DFT-LDA run on ordered ScGa0.5Al0.5O3 in No. 146, +3% biaxial strain in the (0001) plane, other dimensions held finished: calculated smallest direct gap = 4.232 eV
hybrid DFT (HSE06) run on PbSnSSe in No. 160 (remark: doubtful: the step to a band edge, which was taken from another method's bands, may not hold here) finished: calculated band gap = 0.00 eV
Tersoff (force field) run on Si3C5 in No. 215 (remark: without LO-TO splitting) finished: highest zone-center phonon frequency = 2154 cm-1
optB88-vdW run on GeBi2Sb2Te7 in No. 156, -1.6% biaxial strain in the (0001) plane finished: calculated smallest direct gap = 0.452 eV